Computed values

LiRhCu6 (P-6m2) by r2SCAN -> reflectance (450 nm) 61 %, reflectance (550 nm) 63 %, reflectance (633 nm) 63 %, reflectance (650 nm) 63 %
Ti4AuC2S (P-6m2) by r2SCAN -> reflectance (450 nm) 45 %, reflectance (550 nm) 45 %, reflectance (633 nm) 52 %, reflectance (650 nm) 53 %
BaAg2Sb2 (P4/nmm) by r²SCAN+rVV10 -> reflectance (450 nm) 46 %, reflectance (550 nm) 39 %, reflectance (633 nm) 36 %, reflectance (650 nm) 34 %
MgAg6Sb (P4/mmm) by r2SCAN -> reflectance (450 nm) 62 %, reflectance (550 nm) 65 %, reflectance (633 nm) 70 %, reflectance (650 nm) 70 %